FeCuC$_{5}$N$_{6}$O [I4mm, tetragonal], -1.2% biaxial strain in the (001) plane / DSH / maximum site-projected spin moment 1.116 Bohr magnetons
Al$_{3}$Ge [Pm$\bar{3}$m, cubic] / DFT-LDA / calculated electronic band gap 0.0 eV
VSnS$_{2}$Te$_{2}$ [P3m1, trigonal] / rVV10 (remark: without LO-TO splitting) / maximum zone-center phonon frequency (no LO-TO splitting) 318 1/cm
MgCdGe$_{2}$As$_{4}$ [I$\bar{4}$, tetragonal] / GGA-PBEsol / lattice parameter along the a axis 5.951 Å / c 11.19 Å / calculated density 4.877 g/cm3 / mean nearest-neighbor separation 2.485 Å / average distance d$_{avg}$ from As to the 4 nearest atoms 2.529 Å
Zr$_{6}$In$_{3}$CAs$_{2}$ [Cm, monoclinic] / GGA-PBEsol / calculated electronic band gap 0.0 eV
RbVOCl$_{4}$ [C2, monoclinic] / GGA-PBEsol (remark: doubtful) / static relative permittivity 7
Sc5InN6 [Pmmm] / r²SCAN / orientationally averaged effective hole mass (harmonic average) 0.419 m_e / G$_{H}$ 148.8 GPa / isotropic Young's modulus in the Voigt–Reuss–Hill (VRH) scheme 360.2 GPa / Voigt-Reuss-Hill Poisson ratio ν$_{VRH}$ 0.210 / speed of sound (longitudinal, polycrystalline) 8.988 km s⁻¹
Zr2SSeTe2 [#156], -0.8% uniaxial strain along [11-20] / optB88-vdW / density of states N(E) averaged over approximately E$_{F}$ ± 0.2 eV 0.525 states/eV per atom / strain-induced change in total energy 0.315 meV per atom / uniaxial stress σ (positive in tension) -0.333 GPa